Formula; Space group; Case; Theory; Result
Ti2Ni2Sn(100) surface; P42/mnm, no. 136; 6.7 Å film; r²SCAN; specific surface energy 2.03 J/m²
LuCuSi; P63/mmc, no. 194; La(Lu), 1 in 8; rev-vdW-DF2; D(E) averaged from about 0.4 eV below to about 0.4 eV above E_F 0.400 states/eV per atom